We ran DFT-r2SCAN on Ba3Zn3SbAs2H3 [R3] and found that its heat of formation is -0.85 eV per atom.
When GaSbO4 [P2/c] is calculated with MACE-MPA-0 (machine-learned potential), the mean atomic volume is 11.0 Å³/atom.
We ran HISS on ordered Mg0.4Cd0.6S [Imm2] (under biaxial strain of +2% in the (100) plane) and found that its calculated smallest valence-to-conduction band gap at the same k-point is 3.039 eV.
When Zr2PdAl3 [R-3m] (-1.5% uniaxial strain along [1-100]) is calculated with DFT-r2SCAN, the density of states within about 0.2 eV of the Fermi energy is 0.870 states/eV per atom, the energy difference ΔE with respect to the unstrained lattice is 2.688 meV per atom and the σ (uniaxial, tension positive) is -3.338 GPa.
We ran SOGGA11 on ordered HgTe0.25S0.75 [P-43m] and found that its heat of formation is -0.18 eV per atom.
We ran TM on K2MgGeS4 [I-42m] (remark: doubtful) and found that its hole eff. mass (directional harmonic avg.) is 1.042 m_0.
When PtZn2 [P-3m1] is calculated with HISS, the mean atomic volume is 14.8 Å³/atom.
When Al2Sn4O11 [P-1] is calculated with HSE06+D3(BJ), the calculated smallest valence-to-conduction band gap at the same k-point is 4.216 eV, the G_VRH is 73.03 GPa, the isotropic Young's modulus in the Voigt–Reuss–Hill (VRH) scheme is 190.6 GPa and the VRH Poisson's ratio is 0.305.